First-principles data

r²SCAN gives the Vac_{N}⁰ defect in Sr3Al3N5 [P-1] a total magnetic moment change ΔM upon vacancy formation of 1 Bohr magnetons. r²SCAN gives the Vac_{O}⁰ defect in ScIr2O6 [P-31m] a total magnetic moment change ΔM upon vacancy formation of 0.38 Bohr magnetons. r2SCAN+rVV10 predicts that the Vac_{S}⁰ defect in beta-gallium(II) sulfide has a total magnetic moment change ΔM upon vacancy formation of 0.00 Bohr magnetons. r2SCAN+rVV10 gives a neutral In vacancy in La2InTe [Cmcm] a total magnetic moment change ΔM upon vacancy formation of 0.00 Bohr magnetons. r²SCAN predicts that the Vac_{S}⁰ defect in ordered Sr0.75Ca0.25S [Cmmm] has a total magnetic moment change ΔM upon vacancy formation of 0.00 Bohr magnetons. r²SCAN predicts that the Vac_{Bi}⁰ defect in La3BiS6 [R-3] has a total magnetic moment change ΔM upon vacancy formation of 1 Bohr magnetons. r²SCAN predicts that the Vac_{N}⁰ defect in Ti4SiN2 [P63/mmc] has a total magnetic moment change ΔM upon vacancy formation of -2.06 Bohr magnetons. r²SCAN gives the Vac_{S}⁰ defect in ordered Mg0.2Zn0.8S [Cmc21] a total magnetic moment change ΔM upon vacancy formation of 0.00 Bohr magnetons. r²SCAN gives the Vac_{In}⁰ defect in BaIn2P2 [P63/mmc] a total magnetic moment change ΔM upon vacancy formation of 0.00 Bohr magnetons. r²SCAN gives the Vac_{Ge}⁰ defect in MnGe2Se4 [Pnma] a total magnetic moment change ΔM upon vacancy formation of 1.14 Bohr magnetons. r2SCAN+rVV10 predicts that a neutral In vacancy in In6S7 [P21/m] has a total magnetic moment change ΔM upon vacancy formation of 0.00 Bohr magnetons. r²SCAN predicts that the Va_{Al}⁰ defect in vanadium aluminum carbide MAX phase [P63/mmc] has a total magnetic moment change ΔM upon vacancy formation of 0.00 Bohr magnetons. GGA-PBEsol predicts that the Vac_{N}⁰ defect in Cr3GeN [P-421m] has a total magnetic moment change ΔM upon vacancy formation of -1.73 Bohr magnetons. r²SCAN gives the Vac_{Nb}⁰ defect in Sr4Nb2O9 [P63/m] a total magnetic moment change ΔM upon vacancy formation of 1 Bohr magnetons. r²SCAN gives the Vac_{N}⁰ defect in Nd3B2N4 [Immm] (remark: 4f moments left out) a total magnetic moment change ΔM upon vacancy formation of 0.00 Bohr magnetons. r²SCAN predicts that the Vac_{W}⁰ defect in alpha-hafnium tungstate has a total magnetic moment change ΔM upon vacancy formation of 0.00 Bohr magnetons. r2SCAN+rVV10 gives the Vac_{Se}⁰ defect in K2Hg3Ge2Se8 [Aea2] a total magnetic moment change ΔM upon vacancy formation of 0.00 Bohr magnetons. r²SCAN predicts that the Vac_{N}⁰ defect in Hf6N5 [C2/m] has a total magnetic moment change ΔM upon vacancy formation of 0.00 Bohr magnetons. r²SCAN predicts that the Vac_{Ca}⁰ defect in CaPtSn [Pnma] has a total magnetic moment change ΔM upon vacancy formation of 0.00 Bohr magnetons. r2SCAN+rVV10 predicts that the Vac_{Se}⁰ defect in Cs3GeSe3 [C2/c] has a total magnetic moment change ΔM upon vacancy formation of 0.00 Bohr magnetons. r²SCAN predicts that the Vac_{Cu}⁰ defect in Cu2CdSnSe2S2 [C2] has a total magnetic moment change ΔM upon vacancy formation of 0.00 Bohr magnetons. r²SCAN predicts that the Vac_{Au}⁰ defect in GdAuZn2 [Cmcm] has a total magnetic moment change ΔM upon vacancy formation of 0.26 Bohr magnetons. r²SCAN predicts that the Vac_{N}⁰ defect in Sc3Hf2N4 [C2/m] has a total magnetic moment change ΔM upon vacancy formation of 0.00 Bohr magnetons. r²SCAN predicts that a neutral N vacancy in Zr8C4N3 [C2/m] has a total magnetic moment change ΔM upon vacancy formation of 0.00 Bohr magnetons. r²SCAN gives a neutral C vacancy in HfTi2C2 [R-3m] a total magnetic moment change ΔM upon vacancy formation of 2.67 Bohr magnetons. r2SCAN+rVV10 gives the Vac_{Pd}⁰ defect in ZrPdSn [F-43m] a total magnetic moment change ΔM upon vacancy formation of 0.00 Bohr magnetons. r²SCAN predicts that the Vac_{O}⁰ defect in BWO [Aea2] has a total magnetic moment change ΔM upon vacancy formation of 0.00 Bohr magnetons. r²SCAN predicts that the Vac_{S}⁰ defect in stannite-type CuZn2GaS4 has a total magnetic moment change ΔM upon vacancy formation of 0.00 Bohr magnetons. r²SCAN predicts that a neutral O vacancy in Rb3V5O14 [P31m] has a total magnetic moment change ΔM upon vacancy formation of 2 Bohr magnetons. r²SCAN gives the Vac_{Al}⁰ defect in Ca3AlAs3 [Pnma] a total magnetic moment change ΔM upon vacancy formation of 1.68 Bohr magnetons. r²SCAN gives the Vac_{Fe}⁰ defect in FeNi4Pt4 [I4/mmm] a total magnetic moment change ΔM upon vacancy formation of -3.33 Bohr magnetons. r2SCAN+U predicts that the Vac_{O}⁰ defect in MgFeCrO4 [P4122] has a total magnetic moment change ΔM upon vacancy formation of -2 Bohr magnetons.